compound	symmetry	system	theory	electron work function [eV]
VRu2Ir2	C2/c	(021) surface	DFT-r2SCAN	4.97